DFT results

DFT-r2SCAN run on interstitial hydrogen near the interfaces of Si3N4 with the two polar faces of Al0.25Ga0.75N, 1.2 Å into the Al0.25Ga0.75N from interface 1, the metal face, (0001), of Al0.25Ga0.75N against Si3N4, bonded to 1 N at charge +1, bonded to 2 Al + 1 Ga at charge -1 (remark: one site in one model; the H stays a proton, with its electrons on the stack's own atoms; its depth differs with its charge; the same calculation in HSE06 missed its lab check) finished: defect effective U parameter centered on charge state 0 = -1.24 eV
HISS run on O-site N dopant in a-InGaZnO4 (3 K/ps quench), O site originally coordinated by Zn (1.99 Å) and two In (2.03 and 2.05 Å) (remark: a learned potential made the glass; not checked against measurements, and a related check on crystals missed; a single hole may be bound too weakly; one site in one model) finished: effective correlation energy U = 0.75 eV